Computed values

PtAl2 [Fm-3m], B trapped at a vacancy of Pt, B next to 8 Al
functional: RPBE on rescaled r2SCAN geometries
remark: not checked against measurements; the lowest interstitial has a host atom off its site, which may take a high barrier to reach; in the undisturbed crystal it would dissolve less, bind to vacancies much more strongly and perhaps move faster
binding energy E$_b$ between the vacancy and the B interstitial (zero-point vibrations omitted, positive if binding is favourable): 2.40 eV
E$_b$(B–vacancy) for interstitial B (positive = bound, incl. r²SCAN ZPE): 2.40 eV

niobium monocarbide [Fm$\bar{3}$m], one B atom captured by the Nb monovacancy, B adjacent to 3 C
functional: r2SCAN+rVV10 on rescaled r2SCAN geometries
remark: not checked against measurements
binding energy E$_b$ between the vacancy and the B interstitial (zero-point vibrations omitted, positive if binding is favourable): 3.33 eV
E$_b$(B–vacancy) for interstitial B (positive = bound, incl. r²SCAN ZPE): 3.35 eV

zirconium mononitride [Fm$\bar{3}$m], one B atom captured by the N monovacancy, B adjacent to 6 Zr
functional: RPBE on rescaled r2SCAN geometries
remark: not checked against measurements
binding energy E$_b$ between the vacancy and the B interstitial (zero-point vibrations omitted, positive if binding is favourable): 4.31 eV
E$_b$(B–vacancy) for interstitial B (positive = bound, incl. r²SCAN ZPE): 4.32 eV

hafnium monocarbide [Fm$\bar{3}$m], one B atom captured by the Hf monovacancy, 4-fold C-coordinated B, matrix C moved away from the lattice positions
functional: PBEsol on rescaled r2SCAN geometries
remark: not checked against measurements; the lone vacancy reconstructs, with host C displaced off the lattice sites
binding energy E$_b$ between the vacancy and the B interstitial (zero-point vibrations omitted, positive if binding is favourable): 5.19 eV
E$_b$(B–vacancy) for interstitial B (positive = bound, incl. r²SCAN ZPE): 5.22 eV

molybdenum mononitride [Pnma], one B atom captured by the N monovacancy, B adjacent to 6 Mo
functional: RPBE on rescaled r2SCAN geometries
remark: not checked against measurements
binding energy E$_b$ between the vacancy and the B interstitial (zero-point vibrations omitted, positive if binding is favourable): 4.01 eV
E$_b$(B–vacancy) for interstitial B (positive = bound, incl. r²SCAN ZPE): 4.01 eV